Q: What does DFT-r2SCAN give for a neutral vacancy on the N sublattice in Hf<sub>2</sub>ZnN (Cmcm, no. 63) (N-rich limit)?
A: The formation energy is 3.87 eV.

Task: estimate the r2SCAN+rVV10 result for a neutral Ag vacancy in Ag4SnSe5 (I4/m) (Ag-rich).
Answer: formation energy 0.76 eV

Task: estimate the DFT-r2SCAN result for a neutral vacancy on the O sublattice in double perovskite La<sub>2</sub>MnTiO<sub>6</sub> (O-rich limit).
Answer: formation energy 6.14 eV

Q: What does DFT-r2SCAN give for a neutral vacancy on the Cu sublattice in Cu<sub>3</sub>Au<sub>4</sub>Al (I4/mmm, no. 139) (Cu-rich limit)?
A: The formation energy is 0.22 eV.

Task: estimate the DFT-r2SCAN result for a neutral vacancy on the O sublattice in Ag<sub>2</sub>HgO<sub>2</sub> (P4<sub>3</sub>2<sub>1</sub>2, no. 96) (O-rich limit).
Answer: formation energy 1.11 eV

Q: What does DFT-r2SCAN give for a neutral vacancy on the Zn sublattice in K<sub>4</sub>ZnAs<sub>2</sub> (R-3m, no. 166) (Zn-rich limit)?
A: The formation energy is 1.87 eV.

Q: What does r2SCAN+rVV10 give for a neutral vacancy on the Se sublattice in Ga<sub>2</sub>SiSe (I-42d, no. 122) (Se-rich limit)?
A: The formation energy is 3.74 eV.

Q: What does DFT-r2SCAN give for a neutral N vacancy in antiperovskite La3AlN (Pm-3m) (N-rich)?
A: The formation energy is 4.07 eV.

Task: estimate the DFT-r2SCAN result for a neutral S vacancy in Cd5TeS4 (I-4m2) (S-rich).
Answer: formation energy 2.95 eV

Q: What does r2SCAN+rVV10 give for a neutral vacancy on the Se sublattice in RbSb<sub>2</sub>Se<sub>4</sub> (P-1, no. 2) (Se-rich limit)?
A: The formation energy is 0.70 eV.

Q: What does DFT-r2SCAN give for a neutral vacancy on the O sublattice in InTaO<sub>4</sub> (Pbcn, no. 60) (O-rich limit)?
A: The formation energy is 4.62 eV.

Q: What does DFT-r2SCAN give for a neutral vacancy on the Lu sublattice in Lu<sub>2</sub>ZrO<sub>5</sub> (C2/c, no. 15) (Lu-rich limit)?
A: The formation energy is 13.31 eV.

Q: What does DFT-r2SCAN give for a neutral O vacancy in Al4B6O15 (R3) (O-rich)?
A: The formation energy is 6.72 eV.

Task: estimate the DFT-r2SCAN result for a neutral vacancy on the Ga sublattice in spinel ZnGa<sub>2</sub>O<sub>4</sub> (Fd-3m, no. 227) (Ga-rich limit).
Answer: formation energy 9.93 eV

Q: What does r2SCAN+rVV10 give for a neutral vacancy on the Pb sublattice in SrPbSe<sub>2</sub> (P4/mmm, no. 123) (Pb-rich limit)?
A: The formation energy is 2.54 eV.

Task: estimate the DFT-r2SCAN result for a neutral vacancy on the Pd sublattice in Sc<sub>3</sub>Pd<sub>4</sub> (R-3, no. 148) (Pd-rich limit).
Answer: formation energy 1.69 eV